{"formula": "low-cristobalite SiO2(101) with 4.9 NH2 per square nanometre", "case": "etch step (*O)3SiF + HF(g) + NH3(g) → (*O)2SiF2 + *OH + NH3(g) (HF breaking the Si-O back bond, with NH3 as the proton's relay), A_cell = 1.63 nm²", "xc": "rev-vdW-DF2//r²SCAN+rVV10", "remark": "not checked against measurements; the surface is metastable, as it has a lower form", "E_coads (both molecules before reaction, negative when bound) [eV]": -1.20, "ΔE (separated reactants → separated products) [eV]": 0.09, "energy of reaction for the most favourable site examined, with reactants and products at infinite separation [eV]": -0.42, "ΔE (separated reactants → adsorbed products) [eV]": -0.30}
{"formula": "monoclinic HfO2", "sg": "P21/c", "case": "C on O's site next to Sc on Hf's site, charge +1, spin 1, on the O site with 3 Hf at a mean 2.08 Å, about C1 symmetry, nucleus: O with 4 Hf at 2.16 to 2.29 Å, 2.65 Å from the atom with the most spin", "xc": "HSE06", "remark": "the ground state is unsure", "p-projected spin magnetization within the atom's PAW sphere [electrons]": 0.018}